Computed values

PBE+U gives FeZn7Ge4O16 (P-1) a calculated k-mesh bandgap (can be wider than the actual bandgap, values under 0.1 eV given as 0) of 1.23 eV. DFT-r2SCAN gives monoclinic Sr5NiCr4O14 (C2/m) a calculated k-mesh bandgap (can be wider than the actual bandgap, values under 0.1 eV given as 0) of 0.00 eV. PBE+U gives triclinic Cu3MnFe2O6 (P-1) a calculated k-mesh bandgap (can be wider than the actual bandgap, values under 0.1 eV given as 0) of 0.34 eV. PBE+U predicts that rhombohedral Eu2CdB6O12 (R-3) has a calculated k-mesh bandgap (can be wider than the actual bandgap, values under 0.1 eV given as 0) of 1.95 eV. PBE+U gives cubic NaMn3Fe4O12 (Im-3) a calculated k-mesh bandgap (can be wider than the actual bandgap, values under 0.1 eV given as 0) of 0.00 eV. PBE+U predicts that Gd3Hg4Ge (I4/mcm) has a calculated k-mesh bandgap (can be wider than the actual bandgap, values under 0.1 eV given as 0) of 0.00 eV. DFT-PBE gives Ca8Rh2Co3 (Pm-3m) a calculated k-mesh bandgap (can be wider than the actual bandgap, values under 0.1 eV given as 0) of 0.00 eV. PBE+U predicts that orthorhombic Cr2SnO6 (Aea2) has a calculated k-mesh bandgap (can be wider than the actual bandgap, values under 0.1 eV given as 0) of 0.53 eV.